With r2SCAN+rVV10, we obtain for rhombohedral RbBaBr3 in R3c, rhombohedral a lowest optical vibration at Γ of 37 cm⁻¹, a highest vibration at Γ, with the longitudinal shift of 162 cm⁻¹ and a mean frequency of the polar vibrations of 79 cm⁻¹.
Calculations on orthorhombic UZr2C3 in Immm, orthorhombic with r2SCAN yield a phonon-limited resistivity at 300 K along the best direction in r2SCAN of 11.35 μΩ cm, a ratio of the highest to the lowest resistivity by direction in r2SCAN of 2.06, a phonon-limited resistivity at 77 K by Ziman's formula in r2SCAN of 1.04 μΩ cm, a rise of the phonon-limited resistivity with temperature at 300 K in r2SCAN of 0.463 % per K, a Drude lifetime of the electrons at 300 K in r2SCAN of 20.1 fs and a plasma energy in r2SCAN of 3.95 eV.
With the Bethe-Salpeter equation (on r2SCAN's bands), we obtain for trigonal Li2CaNH in P3m1, trigonal (gap: G0W0) a binding energy of the lowest singlet exciton by the Bethe-Salpeter equation of 0.480 eV, a separation of the first bright exciton from the lowest singlet of 0.000 meV, a total oscillator strength of the first bright exciton of 0.95 per nm³, a best-polarised oscillator strength of the first bright exciton of 1.4 per nm³ and a height of the lowest singlet exciton above the lowest triplet of 32.0 meV.
Calculations on trigonal KSn3P3 in P3m1, trigonal with r2SCAN+rVV10 yield a density of 4.41 g/cm³, a cohesive energy of 3.33 eV/atom and a states at Fermi level of 0.415 per eV per atom.
With HSE06+D3, we obtain for monoclinic LaBi2Te2I5 in C2/m, monoclinic an energy of formation of -0.87 eV per atom.
Calculations on SnSb4Te7 in P-3m1 with r2SCAN+rVV10 yield a density of 6.37 g/cm³, an energy above competing phases of 0 meV/atom and a cohesive energy of 2.84 eV/atom.
Calculations on rhombohedral RaBaS2 in R-3m, rhombohedral with r2SCAN yield a density of 5.11 g/cm³, an energy above competing phases of 3 meV/atom and a cohesive energy of 4.70 eV/atom.
With r2SCAN, we obtain for hexagonal SrCoP in P63/mmc, hexagonal (spin-restricted) a volume of 19.6 Å³ per atom.
With r2SCAN, we obtain for tetragonal ScZr2In in P4/mmm, tetragonal a density of 6.35 g/cm³, a cohesive energy of 4.74 eV/atom and a states at Fermi level of 0.896 per eV per atom.
Calculations on W2MoTe2Se4 in Amm2 with r2SCAN+D4 yield a volume of 25.0 Å³ per atom.
Calculations on ScRh3Ge2 in P6/mmm with r2SCAN yield a calculated band gap of 0.00 eV.
With PBEsol, Reuss's bound at 300 K, we obtain for trigonal Li4Ti11B6O12 in P321, trigonal a Reuss bulk modulus at 300 K by PBEsol of 196.2 GPa.
With r2SCAN+rVV10, we obtain for NaBaHg2F5 in I4/mcm an energy of formation of -2.55 eV per atom.
Calculations on rhombohedral Li12Zn3Al3Sn2 in R3m, rhombohedral (wavelength: 800, thickness: 10) with PBEsol yield a contrast of the reflectance between polarisations at 800 nm of 6 points.
Calculations on orthorhombic Y2Ir in Pbcm, orthorhombic with r2SCAN yield a root-mean-square Fermi velocity of 2.58 10⁵ m/s.
With r2SCAN, we obtain for T2-W5SiB2 a density of 15.95 g/cm³, an energy above competing phases of -14 meV/atom, a cohesive energy of 7.38 eV/atom and a states at Fermi level of 0.48 per eV per atom.